Calculated properties

Within r²SCAN, Al on Si's site next to N on Si's site in diamond cubic Si in Fd-3m (charge -1, Cs symmetry, local vibrational mode: the 2nd highest of 2) is found to have a mode frequency (harmonic) of 643 1/cm, a vibrational wavenumber in the harmonic approximation using a cell with 64 sites and a single k point of 636 1/cm and a localised-mode wavenumber in the harmonic approximation for ¹⁵N rather than ¹⁴N on the defect's N site of 627 1/cm.
Within harmonic transition-state theory on rev-vdW-DF2, the formation of Me-amd* and Si* from SiC(CH3)(NCH3)2* on the (0001) surface of cobalt (Me-amd: N,N'-dimethylacetamidinate) (remark: this method missed its lab check on barriers; no saddle was found on the path) is found to have a log10(k1/s⁻¹), forward step, T = 200 °C of 13.0, a log10(k1/s⁻¹), forward step, T = 300 °C of 13.1, a log10(k1/s⁻¹), forward step, T = 400 °C of 13.1 and a log10(k_rev/s⁻¹) at 300 °C, per site at unit coverages of 4.3.
An O atom (bonded to 3 In; 2.47 Å from the defect) at an O vacancy (charge +2; the missing O was bonded to 3 In and 1 Ga; nearest metals Ga at 2.3 Å, In at 2.6 Å, In at 2.6 Å, In at 2.6 Å and Zn at 2.7 Å) in amorphous oxide with a metal composition of In:Ga:Zn = 4:1:1 was studied in LAK on r²SCAN geometries (remark: such values missed their lab check; a learned potential made the glass), where its nuclear quadrupole coupling constant C_Q of ¹⁷O equals 4.63 MHz.
As_Ga near the HfO2/GaAs(110) interface (4.9 Å into the GaAs from interface 2, the lower (110) face of GaAs against HfO2, at a site bonded to 4 As) was studied in HSE (remark: one site in one model; this method missed its lab check), where its Fermi contact coupling of 75As at the atom carrying the most spin, charge state +1 equals 280.8 MHz.